Calculated properties

With r2SCAN, we obtain for FeSi in P6/mmm a largest site-resolved magnetic moment of 1.67 μB, a magnetization of 0.00 T, a Fermi-level spin polarization magnitude of 0.00 % and an energy by which FM order is favored over the best competing order of -22 meV per magnetic atom. In the lab, FeSi (phase not stated) shows a saturation moment per atom of 0.1 μB (5 K, disordered alloy, per Fe atom, magnetisation measurements).

With PBEsol, we obtain for Ti<sub>3</sub>C(01-17) in P-3m1 an electron work function of 3.93 eV.

Calculations on WAlB in Cmcm with r2SCAN yield a mass per unit volume of 10.65 g cm⁻³, an energy above the convex hull of competing phases of -19 meV per atom, a cohesive energy of 6.24 eV atom⁻¹ and a N(E<sub>F</sub>) of 0.19 per eV per atom.

With r2SCAN, we obtain for Ru<sub>4</sub>Si<sub>3</sub>(017) in Pnma an electron work function of 4.86 eV.